Ta3Mo3C4 (space group P3m1), +0.8% biaxial strain in the (0001) plane | PBE | lattice strain perpendicular to the (0001) planes: -0.591 %
rosiaite-type strontium metaantimonate, -1.2% equibiaxial strain in (0001) | PBE | lattice strain perpendicular to the (0001) planes: 1.126 %
NbMoS2Se2 (space group P3m1), -1.6% biaxial strain in the (0001) plane | PBE+D3(BJ) | lattice strain perpendicular to the (0001) planes: 0.588 %
cadmium silicon arsenide (CdSiAs2) (space group R3m, no. 160), +1.2% equibiaxial strain in (0001) | PBEsol | lattice strain perpendicular to the (0001) planes: -0.885 %